Calculated properties

formula  symmetry  case  theory  remark  surface energy σ [J/m^2]
trigonal BaMg$_2$P$_2$  P$\bar{3}$m1  (01$\bar{1}$1) face  r²SCAN  -  0.52
YMn2Si2  I4/mmm  (103) surface  r²SCAN  -  1.54
tetragonal Be$_2$SiC$_2$  P$\bar{4}$m2  (101) face  r2SCAN+rVV10  may be polar  2.44
rhombohedral MgGaAsPo  R3m  (11$\bar{2}$0) face  r²SCAN  -  0.27
cubic Ti$_8$Fe$_{16}$AlSi$_7$  Fm$\bar{3}$m  (111) face, non-spin-polarized  r²SCAN  -  3.47
orthorhombic RuSb  Pnma  (001) face  r²SCAN  -  1.48
cubic ZrFe$_3$Co$_8$Al$_4$  Pm$\bar{3}$m  (211) face  r²SCAN  -  2.64
CoZn  Pnma  (210) surface  GGA-PBEsol  -  1.80
monoclinic TiNb$_2$MoAs$_4$  Pm  (210) face  r²SCAN  -  1.47
monoclinic ordered Ge$_{0.625}$Si$_{0.375}$O$_2$  C2  (11$\bar{1}$) face  r²SCAN  -  1.07
orthorhombic MgAuAs  Pnma  (111) face  r2SCAN+rVV10  -  0.55
HfN  P63/mmc  (11-20) surface  r²SCAN  -  2.69
YCo  I41/amd  (100) surface  r²SCAN  -  1.38
monoclinic K$_8$Ag$_2$MoS$_8$  C2  (010) face  r²SCAN  may be polar  0.21
orthorhombic Mn$_4$Ni$_3$Al  Imm2  (001) face  r²SCAN  -  1.99
TbAg8K5F32 (111) surface  P422, #89  -  r²SCAN  may be polar  0.38